First-principles data

When Ba6In2NF (#225) (-3.6% strain applied along the [001] axis) is calculated with AM05, the density of electronic states g(E) within roughly 0.2 eV on either side of the Fermi level is 0.848 states/eV per atom.
We ran PBE+D3(BJ) on Li2C3 (#12) and found that its density of electronic states g(E) within roughly 0.2 eV on either side of the Fermi level is 0.144 states/eV per atom.
We ran AM05 on ThAu (#63) and found that its density of electronic states g(E) within roughly 0.2 eV on either side of the Fermi level is 1.033 states/eV per atom and its Fermi velocity averaged over the Fermi surface is 3.324 10⁵ m/s.
We ran PBEsol+SOC on RhPt (P4/mmm) (-1.6% biaxial strain in the (110) plane) and found that its density of electronic states g(E) within roughly 0.2 eV on either side of the Fermi level is 1.523 states/eV per atom.
When Au2Cu2InBi (#107) is calculated with DFT (LDA), the density of electronic states g(E) within roughly 0.2 eV on either side of the Fermi level is 0.341 states/eV per atom.
When HfZrVO6 (#156) is calculated with DFT-PBE, the density of electronic states g(E) within roughly 0.2 eV on either side of the Fermi level is 0.306 states/eV per atom, the spin polarization around the Fermi energy is 100 % and the maximum local spin moment is 1.046 μ_B.
When titanium monosilicide (#65) (+3% biaxial strain parallel to (100), zero out-of-plane strain) is calculated with vdW-DF2, the density of electronic states g(E) within roughly 0.2 eV on either side of the Fermi level is 0.678 states/eV per atom, the ΔE vs. the undeformed cell is 19.45 meV per atom and the half-trace of the in-plane stress tensor (compression negative) is 6.069 GPa.
We ran DFT-PBE on Sc2VN3 (#164) (+3.6% strain applied along the [11-20] axis) and found that its density of electronic states g(E) within roughly 0.2 eV on either side of the Fermi level is 0.293 states/eV per atom.
When PdReTe4 (#164) (external pressure of 6 GPa) is calculated with rev-vdW-DF2, the density of electronic states g(E) within roughly 0.2 eV on either side of the Fermi level is 0.881 states/eV per atom.
We ran DFT-PBEsol on Sc2PI (#69) (external pressure of 3 GPa) and found that its density of electronic states g(E) within roughly 0.2 eV on either side of the Fermi level is 0.576 states/eV per atom.
When NbTaAl6 (C2/m) (-2% biaxial strain in the (001) plane) is calculated with DFT-PBEsol, the density of electronic states g(E) within roughly 0.2 eV on either side of the Fermi level is 0.138 states/eV per atom.
We ran DFT-PBE on HfWO5 (Pm) (+3% biaxial strain in the (100) plane) (remark: doubtful) and found that its density of electronic states g(E) within roughly 0.2 eV on either side of the Fermi level is 0.088 states/eV per atom.